Q: What does the study of a magnetic slab (r2SCAN) give for LiMnSe2 (I-42d)?
A: The surface moment enhancement Δm of the element with the largest magnetic moment is 0.18 μB.

Task: estimate the r2SCAN+rVV10 result for Zr2S (Pnnm).
Answer: E_form -1.29 eV per atom